Computed values

compound, symmetry, theory, remark, top zone-centre optical mode [cm⁻¹]
tetragonal Sc-Hf-Ag compound Sc₂HfAg, P4/mmm, HSE06 hybrid DFT, without LO-TO splitting, 170